Computed values

PBEsol ΔSCF on HSE06 geometries predicts that an O atom (bonded to 2 Si at 1.56 to 1.65 Å with an angle of 172°; 4.4 Å from the defect's centre; 4.6 Å into the amorphous SiO2 from the interface) at an O vacancy (charge -2; 2.0 Å into the amorphous SiO2 from the interface) in a stack of SiO2 on (11-20) 4H-SiC (remark: atoms' shifts narrowly missed their lab check; one small model of the interface; its carriers may lie in a trap of the stack's own; the defect has rebonded away from its first site) has a final-state contribution to the O 1s core-level shift relative to the mean line inside defect-free amorphous SiO2 of -0.07 eV.

r²SCAN ΔSCF on r²SCAN+rVV10 geometries predicts that a surface O atom (bonded to H and 2 Zn; accepting an H bond from O; 0.2 Å above the adsorbate-free surface's top heavy atom) beside intact adsorbed SiF4 on (0001)-oriented wurtzite-phase ZnO, surface-hydroxylated to 5.6 bridging OH groups/nm² (at a coverage of 0.92/nm²) (remark: its lab check passed, but had no case like this; the slab has an unscreened polarization field; a bond of the surface opens) has an O 1s final-state shift vs. the substrate line of 1.09 eV.